Calculated properties

Task: estimate the r2SCAN+rVV10 result for monoclinic Al2Sn2O5 (aluminum tin oxide) (P2/c, No. 13).
Answer: theoretical density 5.18 g/cc, decomposition energy ΔEd (compound minus competing phases) 54 meV atom⁻¹ and cohesive energy (E_coh) 5.65 eV/atom

Q: What does DFT (r2SCAN) give for rhombohedral CaZnSnN2 (calcium zinc tin nitride) (R-3m, No. 166)?
A: The theoretical density is 5.36 g/cc, the decomposition energy ΔEd (compound minus competing phases) is 47 meV atom⁻¹ and the cohesive energy (E_coh) is 3.75 eV/atom.

Task: estimate the r2SCAN+rVV10 result for monoclinic Mg2HfAs (magnesium hafnium arsenide) (P2/m, No. 10).
Answer: theoretical density 6.04 g/cc, decomposition energy ΔEd (compound minus competing phases) 77 meV atom⁻¹, cohesive energy (E_coh) 3.87 eV/atom and electronic density of states at the Fermi level N(EF) 0.35 per eV per atom

Q: What does DFT (r2SCAN) give for tetragonal K5Ag8ScF32 (potassium silver scandium fluoride) (P422, No. 89)?
A: The theoretical density is 3.94 g/cc, the decomposition energy ΔEd (compound minus competing phases) is 14 meV atom⁻¹ and the cohesive energy (E_coh) is 3.21 eV/atom.

Task: estimate the r2SCAN+U result for Ba2Mn2Fe7GaO16 (Pc).
Answer: theoretical density 5.03 g/cc and decomposition energy ΔEd (compound minus competing phases) 34 meV atom⁻¹

Task: estimate the DFT (r2SCAN) result for cubic ScPd2Ge (scandium palladium germanide) (Fm-3m, No. 225).
Answer: theoretical density 8.58 g/cc, cohesive energy (E_coh) 4.81 eV/atom and electronic density of states at the Fermi level N(EF) 0.43 per eV per atom

Q: What does DFT (r2SCAN) give for orthorhombic platinum digermanide (Pnnm, No. 58) (ISPIN = 1)?
A: The theoretical density is 10.64 g/cc, the cohesive energy (E_coh) is 4.80 eV/atom and the electronic density of states at the Fermi level N(EF) is 0.341 per eV per atom.

Task: estimate the DFT (r2SCAN) result for monoclinic Zr2Mo2Si (zirconium molybdenum silicide) (C2/m, No. 12).
Answer: theoretical density 7.52 g/cc, decomposition energy ΔEd (compound minus competing phases) 146 meV atom⁻¹, cohesive energy (E_coh) 5.84 eV/atom and electronic density of states at the Fermi level N(EF) 0.73 per eV per atom

Q: What does DFT (r2SCAN) give for tetragonal AuInTe2 (gold indium telluride) (I-42m, No. 121)?
A: The theoretical density is 6.74 g/cc, the decomposition energy ΔEd (compound minus competing phases) is -18 meV atom⁻¹ and the cohesive energy (E_coh) is 2.92 eV/atom.

Task: estimate the DFT (r2SCAN) result for orthorhombic Pt4Si (platinum silicide) (Ccce, No. 68).
Answer: theoretical density 17.04 g/cc, decomposition energy ΔEd (compound minus competing phases) 144 meV atom⁻¹, cohesive energy (E_coh) 5.82 eV/atom and electronic density of states at the Fermi level N(EF) 0.68 per eV per atom

Q: What does DFT (r2SCAN) give for rhombohedral TiGe3N5 (R-3m, No. 166)?
A: The theoretical density is 5.42 g/cc, the decomposition energy ΔEd (compound minus competing phases) is 81 meV atom⁻¹, the cohesive energy (E_coh) is 4.96 eV/atom and the electronic density of states at the Fermi level N(EF) is 0.08 per eV per atom.

Task: estimate the r2SCAN+U result for cubic Ba3Fe4O9 (barium iron oxide) (Im-3, No. 204).
Answer: theoretical density 4.50 g/cc and decomposition energy ΔEd (compound minus competing phases) 59 meV atom⁻¹